Computed values

Compound; Symmetry; Method; Result
C15H12BrNO; P2_1; r2SCAN+rVV10; "size of the N NMR quadrupolar coupling CQ 3.65 MHz; highest ν_NQR(N) 3.02 MHz; principal component of the electric field gradient at the bromine site 72.9 ×10²¹ V/m²; quadrupole asymmetry parameter for bromine 0.12; size of the Br NMR quadrupolar coupling CQ 544 MHz; highest ν_NQR(Br) 273 MHz"
NpAsP; P4/nmm; r2SCAN; V/N 20.7 A^3/atom
Fe8Ir; I4/mmm; r2SCAN; "reflectance (λ = 450 nm) 51 %; reflectance (λ = 550 nm) 53 %; reflectance (λ = 633 nm) 56 %; reflectance (λ = 650 nm) 56 %"
Zr2TiZn2; Cmmm; r2SCAN; ΔHf -0.18 eV atom⁻¹
CsLaHgS3; Cmcm; r2SCAN+rVV10; "hole eff. mass (b direction) 1.6 mₑ; hole effective mass along the a axis 2.5 mₑ; c-axis hole effective mass 3.6 mₑ"
PbPdTeO6; P-31c; r2SCAN; "shortest Te–O distance 1.94 Å; shortest Pd–O distance 2.00 Å; shortest Pb–O distance 2.53 Å"
PtCu5Al6; Immm; r2SCAN; product of resistivity and electron mean free path along the least favourable axis 17.3 ×10⁻¹⁶ Ω m²
Nb3Ru4Al; P4/mmm; r2SCAN; "⟨q_Bader⟩(Nb) 1.19 e; ⟨q_Bader⟩(Ru) -1.36 e; ⟨q_Bader⟩(Al) 1.86 e"
Y2Ir3Zn; R-3m; r2SCAN; "imaginary part of the interband dielectric function at 3 eV 14; imaginary part of the interband dielectric function at 5 eV 7.1"
CeHg3Se2F6; C2/m; r2SCAN+rVV10; V/N 18.1 A^3/atom
Ca2Au3Ga4Al; P-4m2; r2SCAN; calculated Eg (with SOC) 0.00 eV
LaNiAgSi2; P4/nmm; r2SCAN; ΔHf -0.65 eV atom⁻¹
Hf2TaNbC4; P2/m; r2SCAN; "elastic stiffness C11 563 GPa; elastic stiffness C12 137 GPa; elastic stiffness C13 158 GPa; elastic stiffness C22 567 GPa; elastic stiffness C23 159 GPa; elastic stiffness C33 543 GPa"
Tl3CrNp2S6; C2/m; r2SCAN; VB1–VB2 splitting in the spin channel of the VBM 0.13 eV
Sc4CPSe2; P2/m; r2SCAN; V/N 18.0 A^3/atom
La8NiAl2; C2/m; r2SCAN; "elastic stiffness C44 18.8 GPa; elastic stiffness C55 16.6 GPa; elastic stiffness C66 20.0 GPa; elastic stiffness C15 -5.1 GPa; elastic stiffness C25 7.0 GPa; elastic stiffness C35 -2.5 GPa"